DFT results

[PBEsol] B2 iron monosilicide, +1.5% (111) biaxial strain: volume = 10.4 Å³ per atom